r2SCAN molecular dynamics predicts that the recoil ejection of HfF3 from the surface of rearranged form of fluorinated monoclinic HfO2(-111), with F, then modified (O replaced by 2 F: 0.8 per nm²) (single 9.752 eV recoil event, entire HfF$_{3}$ fragment knocked perpendicularly away from the surface, initially held by 3 Hf–F bonds with its Hf atom 1.07 Å lower than the highest atom, lateral cell area 1.31 nm², 0 K) (remark: may be off, as the trajectory didn't conserve energy well) has a magnetic moment within the HfF3's atomic spheres (at 20.04 fs) of 0.00 μB, a magnetic moment within the HfF3's atomic spheres (at 38.04 fs) of 0.00 μB, a magnetic moment within the HfF3's atomic spheres (at 62.04 fs) of 0.00 μB, a magnetic moment within the HfF3's atomic spheres (at 86.04 fs) of 0.00 μB, a magnetic moment within the HfF3's atomic spheres (at 110.04 fs) of 0.00 μB and a magnetic moment within the HfF3's atomic spheres (at 137.04 fs) of 0.00 μB.